| formula | symmetry | system | functional | calculated smallest direct gap [eV] |
|---|---|---|---|---|
| KTlS3 | Cmc21 | +1.12% shear strain between [001] and [010] | DSH | 2.411 |